Simulation summary

- gallium zinc oxide (amorphous, 1 Ga per 1 Zn), Ga atom (bonded to 5 O; 2.94 Å from the defect) at interstitial H (charge -1; as a hydroxyl; nearest metals Zn at 2.3 Å, Zn at 2.4 Å, Ga at 2.6 Å, Zn at 2.9 Å and Ga at 2.9 Å): HSE06 on r2SCAN geometries (remark: such values missed their lab check; a learned potential made the glass; metals trap two of the electrons; includes a lasting rearrangement of the glass) ⁷¹Ga QCC (C_Q) 15.2 MHz
- amorphous In-Ga-Zn oxide (In:Ga:Zn = 1:4:1), Ga atom (bonded to 5 O; 2.38 Å from the defect) (the lower in coupling of 2 such) at interstitial H (charge +1; as a hydroxyl; nearest metals Ga at 2.4 Å, Ga at 2.4 Å, Zn at 2.4 Å, Ga at 2.8 Å and Zn at 3.1 Å): HSE06 on r2SCAN geometries (remark: such values missed their lab check; a learned potential made the glass) ⁷¹Ga QCC (C_Q) -8.8 MHz
- a-InGaZnO (In:Ga:Zn = 2:3:1), Ga atom (bonded to 4 O; 2.06 Å from the defect) at an O vacancy (charge 0; the missing O was bonded to 1 In and 2 Ga; nearest metals In at 1.6 Å, Ga at 1.8 Å, Ga at 2.1 Å, In at 2.9 Å and In at 3.6 Å): HSE06 on r2SCAN geometries (remark: such values missed their lab check; a learned potential made the glass) ⁷¹Ga QCC (C_Q) -23.1 MHz
- amorphous In-Ga oxide (In:Ga = 2:1), Ga atom (bonded to 5 O; to 4 O without the defect; 3.54 Å from the defect) at an O vacancy with one H 2.6 Å away (charge -1; as H on metal; the missing O was bonded to 3 In and 1 Ga; the metals nearest to the vacant site are In at 1.7 Å, Ga at 2.2 Å, In at 2.2 Å, Ga at 2.5 Å and Ga at 3.5 Å): HSE06 on r2SCAN geometries (remark: such values missed their lab check; a learned potential made the glass; metals trap two of the electrons, and in HSE06 such forms are almost never as stable as charge +1) ⁷¹Ga QCC (C_Q) -18.2 MHz
- a-InGaZnO (In:Ga:Zn = 3:2:1), Ga atom (with a share of the trapped electrons; neighbours O at 1.83, 1.88 and 1.95 Å; nearest metal In at 2.63 Å; 2.48 Å from the defect) at an O vacancy (charge 0; the missing O was bonded to 1 In, 1 Ga and 1 Zn; nearest metals Zn at 2.1 Å, In at 2.3 Å, Ga at 2.5 Å, Ga at 2.6 Å and Zn at 3.2 Å): HSE06 on r2SCAN geometries (remark: such values missed their lab check; a learned potential made the glass; the sign means little, as η is near 1) ⁷¹Ga QCC (C_Q) 14.5 MHz, asymmetry parameter of the nuclear quadrupole interaction 0.83
- amorphous form of Ga2O3, Ga atom (bonded to 5 O; 3.73 Å from the defect) at an O vacancy holding one H (charge +1; as H on metal; the missing O was bonded to 3 Ga; nearest metals Ga at 1.7 Å, Ga at 1.9 Å, Ga at 2.3 Å, Ga at 3.0 Å and Ga at 3.7 Å): DFT-r2SCAN (remark: such values missed their lab check; a learned potential made the glass) ⁷¹Ga QCC (C_Q) 17.9 MHz, asymmetry parameter of the nuclear quadrupole interaction 0.55
- indium gallium oxide (amorphous, 1 In per 5 Ga), Ga atom (bonded to 5 O; 3.17 Å from the defect) at an O vacancy holding two H (charge 0; as two H on metals; the missing O was bonded to 1 In and 2 Ga; nearest metals Ga at 1.6 Å, Ga at 2.1 Å, In at 2.4 Å, Ga at 3.2 Å and Ga at 3.6 Å): HSE06 on r2SCAN geometries (remark: such values missed their lab check; a learned potential made the glass) ⁷¹Ga QCC (C_Q) -13.0 MHz
- a-InGaZnO (In:Ga:Zn = 1:3:6), Ga atom (with a share of the trapped electrons; neighbours O at 1.89, 1.93 and 1.95 Å; nearest metal Zn at 2.55 Å; 2.29 Å from the defect) at interstitial H (charge -1; as a hydroxyl; nearest metals Ga at 2.3 Å, Zn at 2.3 Å, Zn at 2.6 Å, Zn at 2.7 Å and Zn at 2.8 Å): DFT-r2SCAN (remark: such values missed their lab check; a learned potential made the glass; metals trap two of the electrons, and in HSE06 such forms are almost never as stable as charge +1; the sign means little, as η is near 1) ⁷¹Ga QCC (C_Q) -19.8 MHz, asymmetry parameter of the nuclear quadrupole interaction 0.94